When Pt₂ZrO₆ [P-31m] is calculated with HSE06, the calculated least direct gap is 3.25 eV, the calculated band gap with spin-orbit coupling is 3.03 eV and the calculated least direct gap with spin-orbit coupling is 3.03 eV.
We ran r2SCAN+rVV10 on C14H14MnN2O5S2 [C2/c] and found that its energy above hull is 196 meV/atom, its cohesive energy is 4.93 eV/atom and its density is 1.78 g/cm³.
We ran r2SCAN on Mg₁₄FeGa [Amm2] and found that its magnetic moment is 0.00 μB/atom.
When MgPtCuZn [I-4m2] is calculated with r2SCAN, the nearest neighbours (Mg–Cu) is 2.69 Å, the nearest neighbours (Mg–Pt) is 2.69 Å and the nearest neighbours (Pt–Zn) is 2.69 Å.
When W3MoTe2Se6 [P-6m2] is calculated with r2SCAN, the r2SCAN gap without the coupling is 0.84 eV.
When RbKPdCl₄ [Pmmm] is calculated with r2SCAN+rVV10, the energy above hull is 1 meV/atom, the cohesive energy is 3.30 eV/atom and the density is 2.98 g/cm³.
We ran r2SCAN on LaRh₂GaP [P4/nmm] and found that its states at the Fermi level per eV per atom of its element (La 5d) is 0.73, its states at the Fermi level per eV per atom of its element (La 4f) is 0.091, its states at the Fermi level per eV per atom of its element (Rh 4d) is 0.64, its states at the Fermi level per eV per atom of its element (Ga 4s) is 0.046, its states at the Fermi level per eV per atom of its element (Ga 4p) is 0.65 and its states at the Fermi level per eV per atom of its element (P 3p) is 0.42.
We ran r2SCAN on CuPd₃O₆ [Cmmm] and found that its magnetic moment is 0.00 μB/atom.
In experiments on Li (Im-3m), the longitudinal speed of sound is 6030 m/s, the transverse speed of sound is 2820 m/s, or 2.82 km/s (at 12 MHz) and the Debye temperature is 344 K (low-temperature value). We ran r2SCAN on body-centered cubic Li (remark: metallic, and in good metals electrons carry most of the heat) and found that its electronic thermal conductivity by Wiedemann Franz at 300 K is 74 W/(m K), its bulk over shear modulus is 2.87, its longitudinal sound speed is 5.90 km/s, its transverse sound speed is 2.88 km/s, its mean sound speed is 3.23 km/s, its Debye temperature is 349 K and its minimum lattice thermal conductivity is 0.85 W/(m K).
When Ti2Pd3Cu [P4mm] is calculated with r2SCAN, the formation energy is -0.57 eV/atom.
We ran r2SCAN on Eu₃BiO₇ [P-1] and found that its electrons per atom (filled shells, Eu 5d) is 1.1, its band centre from the valence band top (filled shells, Eu 5d) is -3.07 eV, its electrons per atom (filled shells, Eu 4f) is 6.2, its band centre from the valence band top (filled shells, Eu 4f) is -1.15 eV, its electrons per atom (filled shells, Bi 6s) is 1.0 and its band centre from the valence band top (filled shells, Bi 6s) is -9.51 eV.
When the 99Ru Mössbauer spectrum of HfRuPtAl [I-4m2] is calculated with r2SCAN, the isomer shift against Ru metal (Ru) is -0.36 mm/s, the quadrupole coupling (Ru) is 0.15 mm/s, the field gradient Vzz (Ru) is 1.87 ×10²¹ V/m² and the field gradient's asymmetry (Ru) is 0.00.
We ran r2SCAN on Sc₅Si₂Te [I4/mcm] and found that its bulk modulus is 83 GPa.
We ran r2SCAN+rVV10 on ordered ZnTe₀.₇₅Se₀.₂₅ [P-43m] and found that its mean Bader basin volume (Zn) is 16.3 Å³, its mean Bader basin volume (Te) is 38.7 Å³ and its mean Bader basin volume (Se) is 32.1 Å³.
When Mn₂Ni₂IrPtAl₂ [P-4m2] is calculated with r2SCAN, the nearest neighbours (Ir–Al) is 2.57 Å, the nearest neighbours (Ni–Al) is 2.57 Å, the nearest neighbours (Mn–Ni) is 2.58 Å and the nearest neighbours (Mn–Pt) is 2.59 Å.
When SrPd₄Sn₄ [I4/m] is calculated with r2SCAN, the states at the Fermi level per eV per atom of its element (Sr 4d) is 0.29, the states at the Fermi level per eV per atom of its element (Pd 4d) is 0.080, the states at the Fermi level per eV per atom of its element (Sn 5s) is 0.046 and the states at the Fermi level per eV per atom of its element (Sn 5p) is 0.16.